Computed values

AlGaZnS₄ in I4̄, no. 82, at 1 GPa by LDA → electron effective mass m* 0.31 m0
ScHg₂RbTe₄ in I222, no. 23 by rev-vdW-DF2 → electron effective mass m* 0.44 m0
HgPb₃Se₄ in P1, no. 1 by MS-PBEl → electron effective mass m* 0.27 m0
titanium orthosilicate (TiSiO₄) in I4̄m2, no. 119 by LDA (remark: doubtful) → electron effective mass m* 1.02 m0
MgGeO3 in P21/m, +1.5% uniaxial strain along [010] by LMBJ → electron effective mass m* 0.52 m0
MnCdNa₂Cl₆ in R3, no. 146 by LDA → electron effective mass m* 1.34 m0
InHg₂RbTe₄ in I222, no. 23 by MGGAC → electron effective mass m* 0.29 m0
GaInN₂ in P3̄m1, no. 164 by OFR2 → electron effective mass m* 0.08 m0
CaGaAsO in P63mc, +0.75% shear strain between [0001] and [1-100] by HISS (remark: doubtful) → electron effective mass m* 0.27 m0
Be₂Cd₅Se₂Te₅ in R3m, no. 160 by r²SCAN → electron effective mass m* 0.14 m0
C6HF2N3O6 in C2, at 1.5 GPa by PBEsol+D3(BJ) (remark: doubtful) → electron effective mass m* 4.73 m0
Mg2LuSbO6 in R3, on the lattice of Mg2ScSbO6 by HSE06 → electron effective mass m* 0.42 m0
Li6TaBiO8 in Fmm2, -3% uniaxial strain along [010] by HSE06 → electron effective mass m* 1.09 m0
F in I4/m, at 2 GPa by r²SCAN+D3(BJ) → electron effective mass m* 2.67 m0
La2Hf2O5Se2 in I4/mmm, -1.5% biaxial strain in the (001) plane by GGA-PBEsol → electron effective mass m* 0.53 m0
α-zinc phosphide in P4₂/nmc, no. 137, -2.4% [001] uniaxial strain by r²SCAN → electron effective mass m* 0.17 m0
GaInCu₂S₄ in I4̄2m, no. 121, at 4.5 GPa by HSE06 → electron effective mass m* 0.19 m0
Hf₂ZrBaO₇ in C2, no. 5, at the lattice parameters of BaZrTi₂O₇ by HSE06 → electron effective mass m* 0.49 m0
C₆H₆In₂I₂Se₄ in P1̄, no. 2, at 1 GPa by r²SCAN+D4 → electron effective mass m* 0.62 m0
Ir₂NbYSb₂ in Pmn2₁, no. 31 by r²SCAN → electron effective mass m* 0.69 m0
C₂HCl₅ in Pnma, no. 62, +0.8% [001] uniaxial strain by r²SCAN+D4 → electron effective mass m* 1.77 m0
Sc₃LaO₆ in Imm2, no. 44, +1% (010) biaxial strain, out-of-plane dimension fixed by r²SCAN → electron effective mass m* 2.08 m0
copper gallium selenide (CuGaSe₂) in Ibam, no. 72 by LDA → electron effective mass m* 0.43 m0
BiYO₂Se in Cmcm, no. 63, +1.2% (100) biaxial strain by GGA-PBEsol → electron effective mass m* 0.57 m0
Ga₂STe₂ in Imm2, no. 44, +0.75% (100) biaxial strain by HLE17 → electron effective mass m* 0.25 m0
C10H8Cl2CuI2N2 in P-1, +1% uniaxial strain along [100] by optB88-vdW (remark: doubtful) → electron effective mass m* 3.15 m0
sulvanite VCu₃S₄ in P4̄3m, no. 215 by revTPSS → electron effective mass m* 1.79 m0
Ba5Bi2OS in P4/mmm by GGA-PBEsol → electron effective mass m* 0.17 m0
BeRb₄AsP in P1, no. 1 by r²SCAN+D3(BJ)-ATM → electron effective mass m* 0.30 m0
delafossite CuScO₂ in R3̄m, no. 166, +4.5% (0001) biaxial strain, out-of-plane dimension fixed by PBEsol+U → electron effective mass m* 0.88 m0
GaSeBr₇ in Pc, no. 7, -1% [100] uniaxial strain by rev-vdW-DF2 → electron effective mass m* 1.49 m0
SnCa₂I₆ in R3̄m, no. 166 by rev-vdW-DF2 → electron effective mass m* 0.38 m0